Task: estimate the r2SCAN result for a pair of substitutional copper (replacing iridium) and interstitial nitrogen atoms in iridium (Fm-3m) (108-site supercell, pair distance 1.83 Å, no shared host neighbors, N coordinated to 3 Ir).
Answer: shortest N-Ir distance 1.90 Å